First-principles data

compound	symmetry	theory	remark	energy relative to the composition-weighted average of AgIn2 and AgSn2 in their I4/mcm forms [meV/atom]
Ag2InSn3	#42	TPSS	doubtful: it includes the strain energy of another functional's geometry	0.920
Ag2In3Sn	#42	r²SCAN	doubtful	-16.84